Compound & Symmetry & Theory & Electronic contribution to the dielectric constant from r2SCAN \\
\hline
Si$_{3}$O$_{5}$(OH)$_{2}$ & C2 & DFT-r2SCAN & 2.32 \\